Calculated properties

Calculations on a neutral Va(Se) center (site 2 of 4) in Pt2VMoSe8 in P2 (24-site supercell) with r2SCAN+rVV10 yield a mean outward relaxation of the nearest neighbours around the defect of 0.119 Å and a largest atomic shift in the host crystal of 0.396 Å. With r2SCAN+D3(BJ), we obtain for a neutral Se vacancy (site 5 of 9) in Hf5SSe9 in P3m1 (45-atom cell) a mean outward relaxation of the nearest neighbours around the defect of 0.325 Å and a largest atomic shift in the host crystal of 0.348 Å. With r²SCAN, we obtain for a neutral v(Ga) center (site 1 of 7) in Ga7P3AsSb3 in Cm (42-site supercell) a mean outward relaxation of the nearest neighbours around the defect of -0.336 Å and a largest atomic shift in the host crystal of 0.402 Å. Calculations on a neutral v(Te) center (site 2 of 7) in Zn2Hg3Cd2Te7 in Cm (42-site supercell) with r²SCAN yield a mean outward relaxation of the nearest neighbours around the defect of -0.212 Å and a largest atomic shift in the host crystal of 2.377 Å. With r²SCAN, we obtain for a neutral Ca vacancy in Ca4Au3Sb in I4/mmm (32-atom cell) a mean outward relaxation of the nearest neighbours around the defect of 0.051 Å and a largest atomic shift in the host crystal of 0.764 Å. Calculations on a neutral Sn-on-Y antisite in Mg2YSnN in P4/mmm (30-atom cell) with r²SCAN yield a mean outward relaxation of the nearest neighbours around the defect of 0.108 Å and a largest atomic shift in the host crystal of 0.109 Å. Calculations on a neutral O vacancy (site 5 of 5) in Ba2OsHO6 in Cm (30-atom cell) with r²SCAN (remark: not the ground state) yield a mean outward relaxation of the nearest neighbours around the defect of 0.057 Å and a largest atomic shift in the host crystal of 1.835 Å. Calculations on a neutral In-on-Ba antisite in BaIn2Sb in P4mm (32-atom cell) with r²SCAN yield a mean outward relaxation of the nearest neighbours around the defect of 0.003 Å and a largest atomic shift in the host crystal of 0.082 Å. Calculations on a neutral v(In) center (14-fold site) in In4AuRh5 in P4/mmm (40-site supercell) with r²SCAN yield a mean outward relaxation of the nearest neighbours around the defect of -0.070 Å and a largest atomic shift in the host crystal of 0.237 Å. Calculations on a neutral v(Ni) center (site 2 of 4) in Ni9TaSi2 in P4/mmm (48-site supercell) with r²SCAN yield a mean outward relaxation of the nearest neighbours around the defect of -0.042 Å and a largest atomic shift in the host crystal of 0.080 Å. With r²SCAN, we obtain for a neutral v(O) center (next to 2 Ti) in SnTi2Sr3O9 in P-3m1 (30-site supercell) a mean outward relaxation of the nearest neighbours around the defect of 0.068 Å and a largest atomic shift in the host crystal of 0.288 Å. Calculations on a neutral In(La) center (next to 3 Ge and 4 In) in InLa2Ge in Amm2 (28-site supercell) with r²SCAN yield a mean outward relaxation of the nearest neighbours around the defect of 0.005 Å and a largest atomic shift in the host crystal of 0.227 Å.